Relaxed structures from a DFT study of these cases:
- an N vacancy with added 2 H near the interface of Al2O3 on GaN(0001)
- an N vacancy near the interface of Al2O3 on GaN(0001)

They can include metastable forms and reference structures, such as a clean host or a free molecule. Learned potentials proposed many of the starting structures, and made any amorphous part.

A periodic cell (Al52Ga75H6N74O79, charge +3), relaxed in r2SCAN:
286
Lattice="11.4785 0 0 -0.4415 11.47 0 -0.3313 -0.3754 23.6772" pbc="T T T"
N 2.526 3.993 0.033
N 7.864 5.488 0.037
N 0.782 10.1 0.025
N 8.733 2.458 0.103
N 10.937 4.783 0.083
N 6.967 8.553 0.142
N 6.54 0.181 0.205
N 0.329 1.691 0.177
N 4.752 6.258 0.193
N 3.902 9.368 0.199
N 1.69 7.069 0.332
N 10.028 7.832 0.292
N 9.146 10.892 0.278
Ga 5.156 1.478 0.645
Ga 2.152 2.19 0.66
Ga 10.463 3.01 0.735
Ga 7.35 3.732 0.653
Ga 4.304 4.434 0.696
Ga 1.207 5.189 0.71
Ga 6.585 6.749 0.733
Ga 2.526 10.646 0.694
Ga 8.296 0.738 0.83
Ga 9.575 5.996 0.773
Ga 3.526 7.586 0.77
Ga 0.298 8.397 0.776
Ga 5.692 9.844 0.773
Ga 10.949 11.351 0.774
Ga 8.677 9.095 0.869
N 5.181 1.424 2.652
N 2.099 2.206 2.654
N 10.498 2.974 2.706
N 7.392 3.727 2.67
N 4.298 4.439 2.672
N 1.218 5.231 2.715
N 9.624 6.014 2.745
N 6.569 6.787 2.7
N 5.676 9.869 2.721
N 2.508 10.653 2.671
N 10.945 11.377 2.731
N 8.289 0.695 2.767
N 0.331 8.351 2.762
N 8.721 9.093 2.804
N 3.456 7.564 2.895
Ga 1.622 7.027 2.976
Ga 4.871 6.152 3.243
Ga 3.424 0.961 3.322
Ga 0.343 1.701 3.337
Ga 5.65 3.182 3.317
Ga 2.551 3.955 3.332
Ga 7.859 5.483 3.349
Ga 3.898 9.507 3.263
Ga 6.521 0.198 3.356
Ga 8.723 2.483 3.353
Ga 10.922 4.736 3.364
Ga 10.03 7.798 3.37
Ga 6.956 8.569 3.384
Ga 0.785 10.139 3.382
Ga 9.171 10.89 3.386
Ga 3.48 7.559 5.085
N 4.783 6.23 5.229
N 3.851 9.388 5.25
N 6.505 0.167 5.308
N 3.417 0.921 5.29
N 0.341 1.701 5.307
N 8.725 2.465 5.315
N 5.632 3.214 5.282
N 2.537 3.979 5.303
N 10.934 4.758 5.329
N 7.844 5.514 5.306
H 1.86 7.088 5.327
N 10.054 7.795 5.332
N 6.941 8.577 5.33
N 0.78 10.11 5.335
N 9.176 10.876 5.341
Ga 4.316 4.474 5.938
Ga 11.358 -0.047 6.005
Ga 8.271 0.677 5.968
Ga 5.184 1.438 5.952
Ga 2.103 2.155 5.985
Ga 10.47 2.931 5.989
Ga 7.394 3.731 5.955
Ga 9.588 6.015 5.993
Ga 6.532 6.791 5.957
Ga 8.693 9.107 5.982
Ga 5.63 9.865 5.97
Ga 2.536 10.63 5.993
Ga 1.154 4.981 6.105
Ga 0.129 8.52 6.103
H 3.322 7.67 7.09
N -0.081 -0.101 7.949
N 8.286 0.662 7.912
N 5.164 1.445 7.891
N 2.086 2.203 7.934
N 10.51 2.95 7.937
N 7.406 3.735 7.898
N 4.304 4.512 7.865
N 9.595 6.017 7.927
N 6.524 6.811 7.887
N 8.751 9.084 7.92
N 5.613 9.876 7.903
N 2.523 10.624 7.925
N 1.205 5.257 7.974
N 0.331 8.311 7.96
N 3.397 7.581 8.094
Ga 5.633 3.223 8.518
Ga 4.788 6.269 8.531
Ga 6.96 8.614 8.541
Ga 6.507 0.205 8.571
Ga 3.418 0.937 8.603
Ga 8.723 2.443 8.559
Ga 2.588 3.961 8.588
Ga 10.859 4.733 8.629
Ga 7.824 5.518 8.581
Ga 10.018 7.776 8.635
Ga 3.868 9.421 8.617
Ga 9.182 10.877 8.603
Ga 0.336 1.667 8.657
Ga 1.618 7.043 8.663
Ga 0.788 10.107 8.666
N 5.622 3.252 10.432
N 4.773 6.319 10.432
N 6.479 0.25 10.505
N 3.388 0.922 10.542
N 8.734 2.449 10.484
N 2.594 3.976 10.52
N 7.804 5.532 10.529
N 6.978 8.665 10.458
N 3.847 9.385 10.522
N 9.211 10.883 10.536
N 0.335 1.632 10.632
N 10.866 4.739 10.572
N 1.677 7.025 10.596
N 10.057 7.752 10.56
N 0.792 10.015 10.601
Ga 1.213 5.205 11.048
Ga 7.384 3.714 11.067
Ga 4.377 4.552 11.101
Ga 6.505 6.868 11.107
Ga 3.484 7.591 11.123
Ga 8.759 9.114 11.129
Ga 5.634 9.931 11.1
Ga 8.27 0.669 11.198
Ga 5.138 1.519 11.184
Ga 2.114 2.204 11.225
Ga 10.463 2.918 11.177
Ga 9.521 6.017 11.312
Ga 0.319 8.239 11.306
Ga 2.527 10.617 11.251
Ga -0.524 11.271 11.339
H 8.303 0.598 12.728
O 4.766 1.945 12.946
O 7.312 3.355 12.877
O 4.791 4.784 12.922
O 1.095 5.031 12.86
O 6.59 7.4 12.855
O 3.894 7.517 12.905
O 9.077 8.968 12.943
O 5.337 10.021 12.9
O 1.824 2.45 13.043
O 10.388 3.007 13.095
O 9.033 6.132 13.148
O -0.25 10.717 13.12
O 2.547 10.83 13.11
O 0.219 7.849 13.178
Al 8.146 7.68 13.699
Al 5.602 3.303 13.76
Al 0.505 3.592 13.815
Al 5.302 8.407 13.835
Al 8.715 2.906 13.913
Al 4.052 6.072 13.929
Al 0.849 6.386 13.97
Al 4.155 10.921 13.964
Al 10.568 9.21 14.113
Al 1.133 11.122 14.355
Al 2.85 2.386 14.514
O 8.659 1.329 14.761
O 2.452 6.187 14.757
O -0.278 5.236 14.851
Al 9.351 5.737 14.931
O 6.965 8.636 14.872
O 5.543 0.493 15.019
O 4.121 3.59 14.991
O 4.255 9.441 14.984
O 5.086 6.869 15.085
O 9.633 7.629 15.115
O 3.065 0.728 15.211
O 0.438 0.767 15.242
O 6.664 2.985 15.225
O 8.972 4.03 15.197
O 0.701 9.582 15.241
O 9.442 10.264 15.247
Al 10.157 0.525 15.403
O 1.377 3.137 15.352
Al 7.032 1.183 15.604
O 7.544 5.965 15.676
Al 7.955 9.661 15.961
Al 6.504 7.334 16.149
Al 7.451 4.24 16.288
Al 4.506 0.856 16.507
Al 2.466 6.525 16.492
O 7.244 11.109 16.578
Al 0.64 2.03 16.66
Al 4.316 3.967 16.719
Al -0.11 5.151 16.653
Al 4.092 9.189 16.673
O 10.326 1.558 16.829
O 0.753 6.659 16.798
O 2.643 8.226 16.868
Al 0.96 8.975 16.883
O 9.76 5.84 16.999
Al 9.593 7.621 17.034
O 7.956 8.293 17.108
O 6.143 1.469 17.218
O 3.794 2.374 17.279
O 5.895 4.543 17.348
O 3.185 5.211 17.424
O 5.336 8.077 17.37
O 10.739 8.901 17.448
O 0.124 3.664 17.536
O 3.987 10.774 17.48
O 8.48 3.847 17.786
Al 9.477 2.455 18.05
Al 7.111 0.372 18.091
O 1.511 1.438 18.166
O 1.539 9.827 18.465
Al 9.049 5.372 18.72
O 8.468 1.173 18.777
Al 3.272 2.31 18.962
O 9.678 7.215 19.045
Al 5.062 7.681 19.069
Al 10.268 9.326 19.113
Al 1.531 -0.035 19.186
Al 5.875 4.638 19.163
O 5.898 10.792 19.27
O -0.634 11.04 19.293
Al 0.308 3.465 19.38
O 2.149 3.678 19.441
Al 2.909 5.337 19.373
O 4.632 6.013 19.432
O 1.634 6.644 19.438
O 8.685 10.129 19.396
Al 4.09 10.653 19.368
O 10.532 2.219 19.481
O 10.67 4.948 19.544
O 3.74 8.812 19.474
O 3.389 0.595 19.612
Al 9.86 0.51 19.683
O 4.809 3.27 19.663
O 7.502 5.213 19.71
Al 1.93 8.448 19.651
Al -0.217 6.68 19.849
Al 7.108 9.684 19.865
O 6.487 8.091 19.953
O 0.098 8.521 20.098
O 1.574 -0.292 21.133
O 6.719 2.056 21.345
O 0.512 3.579 21.32
O 3.014 5.176 21.323
O 3.977 10.624 21.347
O 9.332 0.64 21.421
Al 5.235 2.927 21.515
O 2.022 8.625 21.492
Al 3.161 0.458 21.644
O 3.418 2.281 21.553
O 8.93 3.852 21.574
O 5.787 4.759 21.566
Al 7.581 5.123 21.625
O 10.804 6.341 21.599
O 7.227 9.758 21.643
O 8.011 6.908 21.734
Al 0.457 9.588 21.736
Al 2.229 3.634 21.78
Al 10.584 4.52 21.833
O 4.826 7.636 21.774
O 10.016 9.263 21.764
Al 8.336 2.128 21.881
Al 6.628 8.066 21.868
Al 4.471 5.893 21.972
Al 3.657 8.998 21.981
Al 9.612 7.53 22.13
Al 8.753 10.481 22.124
H -0.03 1.296 22.831
H 6.248 -0.208 22.86
H 1.378 6.741 22.983
N 3.088 0.515 23.636
N 5.264 2.852 23.645

A periodic cell (Al52Ga75H6N74O79, charge +1), relaxed in r2SCAN:
286
Lattice="11.4785 0 0 -0.4415 11.47 0 -0.3313 -0.3754 23.6772" pbc="T T T"
N 7.891 5.494 0.021
N 0.805 10.092 0.027
N 8.762 2.466 0.104
N 2.536 4.013 0.07
N 10.975 4.792 0.118
N 4.79 6.256 0.12
N 6.994 8.562 0.126
N 3.936 9.403 0.145
N 6.566 0.198 0.205
N 0.353 1.691 0.196
N 1.717 7.073 0.232
N 10.067 7.833 0.288
N 9.174 10.895 0.281
Ga 5.175 1.49 0.658
Ga 2.171 2.207 0.698
Ga 7.373 3.741 0.659
Ga 4.328 4.465 0.708
Ga 6.595 6.755 0.723
Ga 3.542 7.594 0.713
Ga 2.554 10.644 0.703
Ga 8.323 0.744 0.84
Ga 10.493 3.015 0.762
Ga 1.244 5.256 0.782
Ga 9.598 6.005 0.793
Ga 0.365 8.36 0.812
Ga 5.71 9.851 0.77
Ga 10.982 11.34 0.796
Ga 8.709 9.089 0.873
N 3.574 7.607 2.638
N 5.193 1.442 2.656
N 2.117 2.226 2.68
N 10.519 2.979 2.721
N 7.404 3.731 2.668
N 4.312 4.475 2.678
N 1.245 5.295 2.743
N 6.599 6.792 2.684
N 5.712 9.89 2.71
N 2.535 10.648 2.676
N 10.974 11.369 2.747
N 8.312 0.703 2.771
N 9.637 6.013 2.751
N 0.383 8.319 2.764
N 8.751 9.094 2.8
Ga 4.857 6.231 3.23
Ga 3.929 9.452 3.243
Ga 3.434 0.955 3.332
Ga 5.648 3.211 3.321
Ga 1.765 7.076 3.303
Ga 6.534 0.206 3.357
Ga 0.362 1.698 3.357
Ga 8.738 2.492 3.363
Ga 2.55 4.002 3.358
Ga 10.958 4.753 3.383
Ga 7.869 5.493 3.352
Ga 10.075 7.799 3.379
Ga 6.979 8.576 3.376
Ga 0.81 10.098 3.399
Ga 9.193 10.888 3.394
Ga 3.306 7.527 5.08
N 4.775 6.278 5.222
N 3.874 9.376 5.236
N 6.503 0.175 5.31
N 3.399 0.929 5.299
N 0.339 1.675 5.323
N 8.71 2.457 5.322
N 5.608 3.227 5.287
N 2.491 4.033 5.335
N 10.888 4.708 5.342
N 7.824 5.512 5.308
N 10.009 7.797 5.336
N 6.946 8.587 5.324
N 9.178 10.875 5.347
N 0.776 10.035 5.359
Ga 5.169 1.442 5.943
Ga 7.379 3.732 5.948
Ga 4.29 4.522 5.915
Ga 6.505 6.803 5.934
Ga 5.614 9.856 5.945
Ga 8.269 0.671 5.962
Ga 2.089 2.197 5.982
Ga 10.468 2.92 5.986
Ga 9.575 6.006 5.977
H 0.938 6.813 5.976
Ga 8.702 9.096 5.973
Ga 2.54 10.601 5.965
Ga 10.94 11.371 6.002
Ga 1.103 5.146 6.114
Ga 0.194 8.344 6.1
H 3.31 7.628 7.084
N 8.273 0.656 7.914
N 5.154 1.445 7.89
N 2.078 2.196 7.94
N 10.493 2.937 7.947
N 7.393 3.733 7.899
N 4.289 4.513 7.862
N 9.586 6.013 7.928
N 6.509 6.81 7.883
N 8.734 9.083 7.924
N 5.599 9.871 7.896
N 2.514 10.618 7.918
N -0.09 -0.104 7.956
N 1.184 5.22 8.048
N 0.303 8.324 8.017
N 3.367 7.567 8.096
Ga 8.709 2.438 8.55
Ga 5.616 3.227 8.503
Ga 4.77 6.268 8.521
Ga 6.947 8.613 8.523
Ga 6.491 0.197 8.555
Ga 3.405 0.928 8.587
Ga 0.329 1.663 8.645
Ga 2.568 3.956 8.585
Ga 10.848 4.722 8.63
Ga 7.813 5.52 8.563
Ga 10.008 7.779 8.631
Ga 3.85 9.408 8.596
Ga 9.173 10.872 8.589
Ga 1.58 7.029 8.671
Ga 0.775 10.097 8.655
N 5.613 3.252 10.426
N 4.761 6.317 10.431
N 6.466 0.244 10.499
N 3.381 0.92 10.54
N 8.72 2.444 10.485
N 2.59 3.966 10.534
N 7.792 5.531 10.523
N 6.966 8.662 10.452
N 3.836 9.377 10.516
N 9.2 10.881 10.532
N 0.329 1.631 10.637
N 10.847 4.734 10.589
N 1.666 7.02 10.618
N 10.042 7.747 10.57
N 0.787 10.018 10.605
Ga 1.202 5.196 11.039
Ga 7.373 3.714 11.055
Ga 4.366 4.55 11.095
Ga 6.494 6.866 11.092
Ga 3.47 7.584 11.119
Ga 8.747 9.11 11.116
Ga 5.621 9.923 11.084
Ga 8.257 0.662 11.185
Ga 5.13 1.52 11.172
Ga 2.109 2.202 11.228
Ga 10.451 2.913 11.167
Ga 2.521 10.616 11.237
Ga 9.507 6.013 11.305
Ga 0.309 8.241 11.296
Ga -0.532 11.27 11.319
H 8.279 0.596 12.717
O 6.578 7.394 12.847
O 4.779 1.949 12.941
O 7.307 3.371 12.877
O 4.775 4.787 12.924
O 1.096 5.023 12.862
O 3.875 7.508 12.909
O 9.062 8.969 12.938
O 5.332 10.001 12.894
O 1.819 2.447 13.061
O 10.379 2.999 13.094
O -0.26 10.711 13.107
O 2.549 10.844 13.108
O 9.018 6.132 13.151
O 0.211 7.856 13.189
Al 8.133 7.677 13.686
Al 5.596 3.313 13.752
Al 0.492 3.587 13.811
Al 5.29 8.386 13.827
Al 8.71 2.908 13.9
Al 4.023 6.064 13.938
Al 0.831 6.379 13.96
Al 4.16 10.898 13.953
Al 10.558 9.207 14.095
Al 1.123 11.154 14.319
Al 2.832 2.412 14.543
O 8.642 1.332 14.752
O -0.301 5.235 14.838
O 2.422 6.202 14.776
Al 9.333 5.74 14.931
O 6.957 8.626 14.869
O 5.524 0.483 15.015
O 4.111 3.614 14.997
O 4.242 9.425 14.984
O 5.079 6.86 15.076
O 9.642 7.632 15.112
O 0.404 0.799 15.174
O 3.032 0.756 15.231
O 6.646 2.986 15.229
O 8.971 4.02 15.196
O 0.708 9.64 15.241
O 9.434 10.25 15.232
Al 10.132 0.508 15.376
O 1.35 3.157 15.374
Al 7.016 1.179 15.597
O 7.526 5.949 15.657
Al 7.951 9.648 15.959
Al 6.498 7.321 16.142
Al 7.457 4.228 16.298
Al 4.492 0.852 16.505
Al 2.417 6.502 16.523
Al 0.614 1.978 16.642
Al -0.163 5.065 16.64
O 7.245 11.105 16.566
Al 4.346 3.977 16.728
Al 4.066 9.166 16.674
O 10.316 1.441 16.851
O 0.742 6.495 16.913
O 2.581 8.226 16.861
Al 0.978 9.122 16.898
O 9.726 5.833 16.966
Al 9.621 7.62 17.032
O 7.967 8.277 17.096
O 6.14 1.455 17.212
O 3.808 2.383 17.276
O 5.921 4.539 17.373
O 3.237 5.23 17.426
O 5.323 8.062 17.359
O 10.772 8.911 17.439
O -0.024 3.555 17.515
O 3.974 10.765 17.464
O 8.5 3.827 17.78
Al 9.558 2.468 18.035
Al 7.143 0.388 18.086
O 1.503 1.405 18.119
O 1.563 9.873 18.479
Al 9.066 5.368 18.698
O 8.489 1.201 18.772
Al 3.3 2.334 18.965
O 9.705 7.232 19.008
Al 5.078 7.688 19.074
Al 10.273 9.313 19.12
Al 1.533 -0.006 19.21
Al 5.901 4.643 19.203
O 2.136 3.687 19.349
O 8.686 10.135 19.348
O 5.907 10.806 19.251
O -0.625 11.027 19.318
Al 0.311 3.47 19.386
Al 2.928 5.33 19.37
O 4.655 6.021 19.446
O 3.755 8.827 19.441
Al 4.094 10.674 19.356
O 10.563 2.203 19.509
O 10.712 4.967 19.456
O 1.681 6.655 19.458
O 3.392 0.622 19.597
Al 1.948 8.458 19.645
Al 9.865 0.508 19.677
O 4.815 3.273 19.663
O 7.544 5.221 19.702
Al -0.185 6.675 19.812
O 6.516 8.103 19.929
Al 7.118 9.702 19.856
O 0.121 8.513 20.08
O 1.586 -0.266 21.142
O 6.747 2.079 21.338
O 0.544 3.62 21.311
O 3.047 5.144 21.295
O 3.991 10.653 21.312
O 9.338 0.634 21.415
O 3.417 2.299 21.55
Al 5.256 2.935 21.538
O 5.829 4.762 21.51
O 2.049 8.665 21.466
O 8.979 3.859 21.572
Al 7.624 5.131 21.632
O 10.806 6.325 21.56
O 7.25 9.77 21.628
Al 3.171 0.476 21.665
O 8.04 6.922 21.718
O 4.849 7.654 21.73
O 10.033 9.266 21.738
Al 0.481 9.601 21.75
Al 8.364 2.135 21.887
Al 2.243 3.649 21.852
Al 10.621 4.524 21.905
Al 4.503 5.898 21.927
Al 6.654 8.076 21.865
Al 3.685 9.026 21.965
Al 9.645 7.529 22.135
Al 8.774 10.483 22.137
H 6.273 -0.183 22.86
H 0.001 1.291 22.852
H 1.353 6.715 22.889
N 3.104 0.531 23.644
N 5.282 2.865 23.636

A periodic cell (Al52Ga75H6N74O79, net moment 1 μB), relaxed in r2SCAN:
286
Lattice="11.4785 0 0 -0.4415 11.47 0 -0.3313 -0.3754 23.6772" pbc="T T T"
N 7.859 5.498 0.035
N 0.784 10.115 0.01
N 8.741 2.465 0.115
N 2.519 4.016 0.096
N 10.957 4.796 0.134
N 6.951 8.56 0.145
N 6.535 0.18 0.235
N 0.332 1.701 0.198
N 4.752 6.262 0.156
N 1.681 7.076 0.238
N 3.9 9.381 0.176
N 10.02 7.837 0.263
N 9.149 10.897 0.281
Ga 5.153 1.488 0.68
Ga 2.153 2.203 0.717
Ga 7.351 3.741 0.678
Ga 2.534 10.633 0.741
Ga 10.473 3.02 0.78
Ga 4.31 4.472 0.758
Ga 1.224 5.261 0.815
Ga 9.572 6.011 0.799
Ga 6.557 6.753 0.766
Ga 3.494 7.583 0.781
Ga 0.316 8.383 0.769
Ga 5.662 9.835 0.826
Ga 10.958 11.351 0.797
Ga 8.296 0.74 0.854
Ga 8.672 9.091 0.875
N 5.176 1.441 2.67
N 2.107 2.215 2.687
N 10.506 2.991 2.732
N 7.392 3.73 2.679
N 4.304 4.489 2.721
N 9.616 6.019 2.749
N 6.541 6.787 2.724
N 3.472 7.572 2.715
N 0.304 8.379 2.678
N 2.527 10.62 2.71
N 10.943 11.392 2.74
N 8.282 0.701 2.78
N 1.239 5.312 2.777
N 8.705 9.103 2.796
N 5.641 9.86 2.764
Ga 5.638 3.212 3.341
Ga 1.674 7.144 3.279
Ga 6.502 0.187 3.371
Ga 3.423 0.934 3.35
Ga 0.348 1.706 3.37
Ga 8.727 2.491 3.377
Ga 2.545 3.991 3.389
Ga 10.952 4.768 3.403
Ga 7.848 5.497 3.364
Ga 4.778 6.267 3.35
Ga 10.041 7.816 3.367
Ga 6.948 8.569 3.404
Ga 3.864 9.357 3.369
Ga 0.773 10.117 3.4
Ga 9.17 10.89 3.398
H 1.323 7.578 4.836
N 6.507 0.162 5.321
N 3.418 0.891 5.311
N 0.341 1.679 5.329
N 8.739 2.457 5.333
N 5.644 3.195 5.303
N 2.538 3.937 5.343
N 7.883 5.486 5.316
N 4.859 6.232 5.298
N 9.981 7.806 5.316
N 6.944 8.578 5.348
N 3.845 9.305 5.327
N 9.17 10.878 5.347
N 10.964 4.738 5.356
N 0.749 10.087 5.351
H 2.308 6.433 5.849
Ga 4.316 4.472 5.935
Ga 11.374 -0.094 6.003
Ga 8.277 0.672 5.968
Ga 5.176 1.423 5.957
Ga 2.104 2.16 5.987
Ga 10.504 2.946 5.993
Ga 7.406 3.721 5.96
Ga 9.631 6.012 5.977
Ga 6.589 6.77 5.958
Ga 3.573 7.496 5.978
Ga 0.247 8.288 5.987
Ga 8.71 9.098 5.978
Ga 5.62 9.855 5.967
Ga 2.518 10.583 5.982
Ga 1.219 5.192 6.116
N 8.287 0.652 7.921
N 5.17 1.431 7.905
N 7.413 3.722 7.912
N 4.311 4.492 7.882
N 9.611 6.002 7.93
N 6.548 6.795 7.904
N 3.444 7.562 7.923
N 0.345 8.296 7.949
N 8.761 9.075 7.929
N 5.627 9.865 7.913
N 2.528 10.605 7.931
N -0.081 -0.11 7.959
N 2.096 2.171 7.951
N 10.512 2.932 7.955
N 1.208 5.2 8.069
Ga 5.635 3.215 8.514
Ga 4.779 6.274 8.509
Ga 6.975 8.6 8.526
Ga 6.508 0.186 8.564
Ga 3.421 0.905 8.595
Ga 0.346 1.652 8.645
Ga 8.732 2.431 8.554
Ga 2.586 3.935 8.587
Ga 10.884 4.721 8.625
Ga 7.845 5.509 8.571
Ga 1.679 7.029 8.575
Ga 10.059 7.769 8.599
Ga 3.862 9.35 8.558
Ga 0.786 10.069 8.622
Ga 9.189 10.864 8.587
N 5.633 3.238 10.44
N 4.782 6.303 10.427
N 6.485 0.234 10.511
N 8.738 2.433 10.492
N 2.61 3.95 10.541
N 7.813 5.518 10.533
N 6.986 8.651 10.457
N 3.851 9.361 10.495
N 9.214 10.872 10.533
N 3.398 0.906 10.551
N 0.345 1.621 10.642
N 10.864 4.725 10.592
N 1.697 7.015 10.567
N 10.066 7.737 10.551
N 0.8 10.005 10.588
Ga 1.225 5.198 11.009
Ga 7.392 3.703 11.06
Ga 4.382 4.54 11.09
Ga 6.51 6.855 11.084
Ga 3.486 7.571 11.096
Ga 8.771 9.096 11.1
Ga 5.631 9.908 11.072
Ga 8.276 0.651 11.189
Ga 5.146 1.506 11.178
Ga 2.124 2.191 11.228
Ga 10.47 2.907 11.164
Ga 2.535 10.596 11.22
Ga 9.53 6.007 11.296
Ga 0.339 8.222 11.259
Ga -0.514 11.256 11.306
H 8.305 0.59 12.723
O 1.106 5.02 12.847
O 6.578 7.38 12.845
O 7.316 3.361 12.885
O 4.78 4.776 12.929
O 3.875 7.497 12.899
O 9.07 8.957 12.93
O 5.333 9.989 12.887
O 4.792 1.932 12.951
O 1.828 2.439 13.065
O 10.391 2.991 13.099
O 9.023 6.127 13.149
O -0.254 10.703 13.102
O 2.554 10.834 13.104
O 0.222 7.849 13.171
Al 8.134 7.67 13.674
Al 5.602 3.304 13.752
Al 0.505 3.586 13.801
Al 5.288 8.375 13.816
Al 8.724 2.9 13.898
Al 4.022 6.058 13.931
Al 0.836 6.373 13.942
Al 4.166 10.889 13.944
Al 10.565 9.198 14.076
Al 1.126 11.143 14.31
Al 2.833 2.404 14.547
O 8.644 1.328 14.76
O -0.296 5.234 14.833
O 2.42 6.197 14.773
Al 9.334 5.735 14.925
O 6.958 8.619 14.863
O 5.526 0.467 15.019
O 4.11 3.603 15.001
O 4.242 9.416 14.98
O 5.076 6.853 15.073
O 9.645 7.624 15.111
O 3.033 0.749 15.235
O 0.407 0.788 15.173
O 6.642 2.978 15.237
O 8.972 4.015 15.196
O 0.708 9.632 15.239
O 9.434 10.241 15.223
Al 10.135 0.497 15.372
O 1.349 3.152 15.376
Al 7.015 1.173 15.599
O 7.523 5.941 15.66
Al 7.951 9.64 15.952
Al 6.494 7.316 16.135
Al 7.455 4.221 16.299
Al 4.49 0.842 16.506
Al 2.411 6.492 16.52
Al 0.613 1.968 16.638
Al -0.169 5.056 16.637
O 7.246 11.095 16.568
Al 4.341 3.969 16.73
Al 4.06 9.159 16.669
O 10.317 1.424 16.852
O 0.74 6.479 16.925
O 2.573 8.219 16.858
Al 0.971 9.118 16.898
O 9.723 5.827 16.966
Al 9.616 7.613 17.026
O 7.964 8.271 17.091
O 6.137 1.442 17.214
O 3.807 2.374 17.282
O 5.917 4.529 17.378
O 3.23 5.22 17.423
O 5.318 8.056 17.356
O 10.764 8.905 17.441
O -0.041 3.542 17.513
O 3.967 10.755 17.465
O 8.498 3.82 17.78
Al 9.565 2.466 18.029
Al 7.142 0.377 18.087
O 1.499 1.395 18.116
O 1.552 9.869 18.48
Al 9.054 5.362 18.7
O 8.486 1.201 18.766
Al 3.292 2.329 18.97
O 9.689 7.229 19.01
Al 5.061 7.682 19.07
Al 10.256 9.307 19.122
Al 1.521 -0.011 19.212
Al 5.885 4.64 19.207
O 2.122 3.682 19.343
O 8.666 10.13 19.348
O 5.896 10.806 19.258
O -0.64 11.022 19.317
Al 0.301 3.473 19.393
O 10.704 4.965 19.448
Al 2.92 5.323 19.378
O 4.641 6.016 19.435
O 3.74 8.822 19.43
Al 4.082 10.666 19.362
O 10.56 2.199 19.514
O 1.672 6.649 19.468
O 3.388 0.617 19.602
Al 9.852 0.507 19.682
O 4.797 3.274 19.674
O 7.53 5.208 19.709
Al 1.937 8.454 19.65
Al -0.198 6.67 19.814
O 6.489 8.102 19.938
Al 7.101 9.695 19.866
O 0.108 8.508 20.077
O 1.572 -0.261 21.135
O 6.728 2.093 21.35
O 0.532 3.63 21.319
O 3.034 5.136 21.306
O 3.971 10.638 21.325
O 9.314 0.634 21.415
O 5.8 4.77 21.527
O 2.03 8.667 21.468
O 3.395 2.296 21.563
Al 5.232 2.942 21.561
O 8.962 3.862 21.586
O 10.776 6.323 21.555
O 7.23 9.764 21.636
Al 3.156 0.469 21.682
Al 7.596 5.131 21.651
O 8.002 6.921 21.716
O 4.817 7.648 21.74
O 10.009 9.268 21.723
Al 0.465 9.609 21.75
Al 8.344 2.138 21.903
Al 2.227 3.65 21.884
Al 10.605 4.526 21.927
Al 6.618 8.074 21.886
Al 4.474 5.897 21.971
Al 3.657 9.017 22.001
Al 9.609 7.53 22.118
Al 8.753 10.484 22.142
H 6.238 -0.223 22.891
H -0.017 1.308 22.854
H 1.35 6.701 22.894
N 3.084 0.521 23.659
N 5.255 2.868 23.655
